Computed values

When a Re_Bi center (6-fold site) in dibismuth tetroxide (P-1, no. 2) (1/12 substitution) is calculated with HSE, the substitution energy is -3.4 eV.

We ran BLYP on a Pb_Ge center in Ba2GeSe4 (P21/m, no. 11) (1/4 substitution) (remark: doubtful: it includes the strain energy of another functional's geometry) and found that its substitution energy is 0.9 eV.

We ran AM05 on As substituting for Si in HfNi2Si2 (I4/mmm) (1 in 18) (remark: doubtful: it includes the strain energy of another functional's geometry) and found that its substitution energy is 0.7 eV.

When W substituting for Ta in Ta2PdS6 (C2/m) (1 in 6) is calculated with HSE06+D3(BJ), the substitution energy is 2.1 eV.

We ran HSE on an Al_Zn center in Zn3PbS4 (P-43m, no. 215) (1/12 substitution) (remark: doubtful: it includes the strain energy of another functional's geometry) and found that its substitution energy is 0.8 eV.

When a Ge_Al center (site 2 of 2) in Al3GaCo4 (Pmmm, no. 47) (1/12 substitution) is calculated with rev-vdW-DF2 (remark: doubtful: it includes the strain energy of another functional's geometry), the substitution energy is 1.1 eV.

When a Mg_Ge center in hexagonal Mn3Ge (1/6 substitution) is calculated with GGA-PBEsol, the substitution energy is 2.4 eV.

When an In_Ge center (3-fold site) in Rh2Pt2Ca3Ge4 (C2/m, no. 12) (1/12 substitution) is calculated with HSE, the substitution energy is 0.7 eV.